Calculated properties

Task: estimate the r2SCAN result for B bound to the Au vacancy in cubic intermetallic AuAl$_{2}$ (space group No. 225) (B coordinated by 8 Al) (remark: not checked against measurements; the lowest interstitial has a host atom off its site, which may take a high barrier to reach).
Answer: binding energy of interstitial boron to the vacancy excluding ZPE (positive for attraction) 3.86 eV and E$_{b}$ of interstitial B to the vacancy (with ZPE, E$_{b}$ > 0 for attraction) 3.86 eV

Task: estimate the PBEsol on rescaled r²SCAN geometries result for B bound to the Si vacancy in cubic cobalt silicide (CoSi$_{2}$) (space group No. 225) (B adjacent to 4 Co and 3 Si) (remark: not checked against measurements; the lowest interstitial has a host atom off its site, which may take a high barrier to reach; in the undisturbed crystal it would dissolve less, bind to vacancies much more strongly and perhaps move faster).
Answer: binding energy of interstitial boron to the vacancy excluding ZPE (positive for attraction) 1.35 eV and trapping energy of interstitial boron at the vacancy (positive if trapping is favourable, including r2SCAN zero-point energy) 1.35 eV